Simulation summary

[r2SCAN+rVV10] monoclinic yttrium hafnium antimonide Y5HfSb6 [C2/m]: plasma frequency = 3.05 eV, rms Fermi velocity ⟨v_F²⟩^(1/2) = 6.94 ×10⁵ m/s, λ × ρ_0 = 37.2 ×10⁻¹⁶ Ω m², minimum plasma energy ħω_p = 2.98 eV, Drude plasma energy (maximum over directions) = 3.17 eV, ρλ along the most favorable axis = 34.4 ×10⁻¹⁶ Ω m²
[r2SCAN] tetragonal Na2OSb2Ti2 [I4/mmm]: net spin moment = 0.00 Bohr magnetons per atom
[r2SCAN shifted to the HSE06 gap+SOC] orthorhombic BH4Tl [Imm2]: a-axis refractive index at 589 nm = 2.04, refractive index at 589 nm for light polarized along b = 2.00, n (E ∥ c, λ = 589 nm) = 1.99
[r2SCAN] trigonal Pa2CH2 [P-3m1]: Pa 6d projected DOS at the Fermi level (states/eV per Pa atom) = 0.29, Pa 5f projected DOS at the Fermi level (states/eV per Pa atom) = 0.87, C 2p projected DOS at the Fermi level (states/eV per C atom) = 0.10, H 1s projected DOS at the Fermi level (states/eV per H atom) = 0.009
[r2SCAN] orthorhombic tungsten molybdenum silicide W2Mo3Si3 [Ibam]: reflectance (λ = 450 nm) = 56 %, reflectance (λ = 550 nm) = 53 %, reflectance (λ = 633 nm) = 55 %, reflectance (λ = 650 nm) = 56 %
[r2SCAN] tetragonal Ag2BGaS4 [I-4]: m* of holes parallel to the (001) plane = 0.84 m_0, m_h* (∥ c) = 2.0 m_0
[r2SCAN] monoclinic F5Na4O2 [C2/m]: EFG tensor eigenvalue V_zz for O = -15.9 ×10²¹ V/m², electric field gradient asymmetry η at the oxygen nucleus = 0.14, O NQCC (absolute value) = 9.83 MHz, highest NQR transition frequency for O = 2.94 MHz
[r2SCAN] hexagonal FeI3O9 [P6_3]: ab-plane effective electron mass = 22 m_0, effective electron mass in the c direction = 13 m_0
[r2SCAN+rVV10 shifted to the HSE06 gap] TlCl4 [C2/m]: n_∞ = 1.82, electronic dielectric constant = 3.32, real refractive index (589 nm) = 1.88, zero-frequency electronic birefringence Δn(0) = 0.084, optical anisotropy Δn (589 nm) = 0.088, Abbe value = 16
[r2SCAN] triclinic barium silver aluminum fluoride BaAg2AlF8 [P-1]: m_e* at 7° from c = 3.6 m_0, m_e* at 2° from the (010) plane normal = 11 m_0, electron effective mass m_e* at 3° from a = 46 m_0
[r2SCAN] orthorhombic barium nickel arsenide BaNi4As2 [Cmmm]: worst-axis resistivity scaling figure of merit ρ_0 × λ = 39.8 ×10⁻¹⁶ Ω m²
[r2SCAN+U+rVV10] triclinic cesium lead chromium bromide CsPb2CrBr8 [P-1]: mean atoms-in-molecules (AIM) basin volume for Cs = 38.7 Å3, mean atoms-in-molecules (AIM) basin volume for Pb = 25.3 Å3, mean atoms-in-molecules (AIM) basin volume for Cr = 10.1 Å3, mean atoms-in-molecules (AIM) basin volume for Br = 36.8 Å3
[r2SCAN] orthorhombic intermetallic BaAuInSn2 [Imm2]: volume-specific absorption cross-section σ_abs/V of a small sphere in H₂O (400–700 nm) = 14 μm²/μm³, volume-specific absorption cross-section σ_abs/V of a small sphere in H₂O (700–1350 nm) = 5.4 μm²/μm³
[r2SCAN] tetragonal strontium platinum gallium arsenide Sr2Pt4Ga3As [P-4m2]: EFG tensor eigenvalue V_zz for Sr = -1.19 ×10²¹ V/m², electric field gradient asymmetry η at the strontium nucleus = 0.05, Sr NQCC (absolute value) = 8.78 MHz, highest NQR transition frequency for Sr = 1.46 MHz, EFG tensor eigenvalue V_zz for As = -7.08 ×10²¹ V/m², electric field gradient asymmetry η at the arsenic nucleus = 0.00
[r2SCAN+rVV10] K3TlIn2Br6 [C2/m]: effective mass of electrons = 0.45 m_0
[r2SCAN] rhombohedral yttrium iridium boride Y2Ir5B2 [R-3m]: ΔH_f = -0.81 eV per atom